First-principles data

HSE06 run on TiSi₂C₃ (Imm2, #44), (010) facet, d_slab = 9.6 Å finished: mean NN distance = 1.855 angstrom, slab thickness between the outermost nuclei = 8.003 angstrom, closest atom–atom distance = 1.784 angstrom
HSE06 run on Y₃ScC₂Se₂ (P3m1, #156), (112̄0) facet, d_slab = 9.1 Å finished: mean NN distance = 2.419 angstrom, slab thickness between the outermost nuclei = 8.473 angstrom, closest atom–atom distance = 2.127 angstrom
r2SCAN run on W2MoVO8 (Cmmm), (010) surface, 10.2 Å film (remark: doubtful) finished: mean NN distance = 1.937 angstrom, slab thickness between the outermost nuclei = 9.586 angstrom, closest atom–atom distance = 1.854 angstrom
r2SCAN run on V₃Al (Cmmm, #65), (010) facet, d_slab = 4.2 Å finished: mean NN distance = 2.430 angstrom, slab thickness between the outermost nuclei = 2.289 angstrom, closest atom–atom distance = 2.328 angstrom
PBEsol run on CaRuP, (100) film, about 12 Å thick (on the ordered crystal's own axes), with Mg for the outermost Ca finished: mean NN distance = 2.514 angstrom, thickness d from the bottommost to the topmost atom = 10.04 angstrom, minimum distance d_min from a substitution site to any atom in the rest of the slab = 2.795 angstrom
PBEsol run on Pd3Se2 (R32), (0001) surface, 13.0 Å film finished: mean NN distance = 2.492 angstrom, slab thickness between the outermost nuclei = 11.50 angstrom, closest atom–atom distance = 2.432 angstrom
r2SCAN run on Mg₄NbPd₅ (P4/mmm, #123), (101) facet, d_slab = 8.7 Å finished: mean NN distance = 2.669 angstrom, slab thickness between the outermost nuclei = 8.235 angstrom, closest atom–atom distance = 2.622 angstrom
PBEsol run on SrBi₂O₆ (P6₃/mcm, #193), (101̄1) facet, d_slab = 8.8 Å finished: mean NN distance = 2.095 angstrom, slab thickness between the outermost nuclei = 9.222 angstrom, closest atom–atom distance = 1.912 angstrom